{"formula": "Ga₀.₈₇₅In₀.₁₂₅P/GaP₀.₉₃₇₅As₀.₀₆₂₅ heterojunction grown on GaP(110)", "xc": "HSE06 with spin–orbit coupling", "electron barrier from Ga0.875In0.125P into GaP0.9375As0.0625 [eV]": 0.090, "hole barrier from Ga0.875In0.125P into GaP0.9375As0.0625 [eV]": 0.033, "computed band gap of Ga0.875In0.125P [eV]": 2.028, "computed band gap of GaP0.9375As0.0625 [eV]": 2.151}
{"formula": "Ga₀.₅₆₂₅Al₀.₄₃₇₅N/Ga₀.₁₂₅Al₀.₈₇₅N heterojunction grown on GaN(0001)", "xc": "HSE06 with spin–orbit coupling", "electron barrier from Ga0.5625Al0.4375N into Ga0.125Al0.875N [eV]": 0.606, "computed band gap of Ga0.5625Al0.4375N [eV]": 4.003, "computed band gap of Ga0.125Al0.875N [eV]": 4.799}
{"formula": "β-AlGaO₃/β-Al₀.₂₅In₀.₂₅Ga₁.₅O₃ heterojunction grown on β-Ga₂O₃(010)", "xc": "a dielectric-dependent hybrid with spin–orbit coupling", "electron barrier from β-AlGaO₃ into β-Al₀.₂₅In₀.₂₅Ga₁.₅O₃ [eV]": -1.102, "computed band gap of β-AlGaO₃ [eV]": 6.116, "computed band gap of β-Al₀.₂₅In₀.₂₅Ga₁.₅O₃ [eV]": 5.016}
{"formula": "LaScO3/PbHfO3 on BiLuO3(001)", "xc": "a dielectric-dependent hybrid with spin–orbit coupling", "remark": "this method failed a lab check: barrier for electrons", "electron barrier from LaScO₃ into PbHfO₃ [eV]": -2.205}